Within harmonic transition-state theory on RPBE//rev-vdW-DF2, *CHCHCHC(CH)CHC → *CCHCHC(CH)CHC + *H over Ru(0001) is found to have a log10 k_fwd (s⁻¹) at 200 °C of 11.4, a log10 k_fwd (s⁻¹) at 300 °C of 11.8, a log10 k_fwd (s⁻¹) at 400 °C of 12.0 and a log10 of the reverse rate coefficient in s⁻¹ per surface site at 300 °C, for unit coverages of the reacting species of 8.1.